Simulation summary

formula  system  functional  remark  result
AlH2(dmap) adsorbed on Al-terminated θ-CuAl2(001)  dmap: 1-dimethylamino-2-propoxide  rev-vdW-DF2  -  d_min(Al–Cu), adsorbate Al to surface Cu 2.61 Å; nearest-neighbor distance from adsorbate Al to surface Al 2.61 Å; d_min(O–Al), adsorbate O to surface Al 1.88 Å; d_min(H–Al), adsorbate H to surface Al 1.71 Å; longest C-C bond length in the adsorbate 1.53 Å; d(Al–O) in the adsorbate 1.89 Å
orthorhombic (Pca2_1) Hf0.5Zr0.5O2(001) ferroelectric capacitor with Cu(110) electrodes at zero bias  monodomain ordered-alloy ferroelectric 8 cation layers thick, fcc Cu constrained to its in-plane lattice, abrupt interfaces, polarization with respect to Fm-3m fluorite  HSE06 band edges on the r2SCAN+rVV10 line-up  this method missed its lab check  electron barrier Φe at the interface with negative bound polarization charge 2.33 eV; Schottky barrier for electrons ΦBn (P toward the contact) 2.47 eV; Φp (P pointing away from the interface) 3.43 eV; hole barrier height for polarization directed toward the interface 3.29 eV